{"formula": "Sc2Ni3Si(10-10)", "sg": "P63/mmc", "case": "4.3 Å film", "xc": "PBEsol", "mean density of states in a window of roughly ±0.2 eV centred on EF [states/eV per atom]": 0.570}
{"formula": "Be2Hf(11-20)", "sg": "P6/mmm", "case": "3.8 Å film", "xc": "r2SCAN", "mean density of states in a window of roughly ±0.2 eV centred on EF [states/eV per atom]": 0.998}